We ran ωB97M-V/SMD//B3LYP-D4 on the second transition state in the aqueous cleavage of the Ge-H bond of GeH(SiH3)F-H (a cluster model of SiGe) by HF (3 further explicit waters, etchant at 1 mol/L, associative path; at this point: Ge-H breaks and 2 H transfers) and found that its Ge–H(leaving group) Wiberg bond index is 0.41, its IAO atomic charge at the Ge centre is 0.96 e and its intrinsic atomic orbital (IAO) charge of the departing hydrogen is -0.24 e.